First-principles data

CaF2 (Fm-3m), Na on Ca's site, with the pure elements as reservoirs by r2SCAN with HSE06 band edges (remark: not checked against measurements) -> defect formation energy at mid-gap 4.23 eV, most stable charge state with the Fermi level at midgap -1 e
diamond-cubic germanium (Fd-3m, #227), substitutional K impurity, with the pure elements as reservoirs by rev-vdW-DF2 with HSE06 band edges (remark: an unsure finite-size correction; not converged with the cell's size; not checked against measurements) -> defect formation energy at mid-gap 2.62 eV, most stable charge state with the Fermi level at midgap -1 e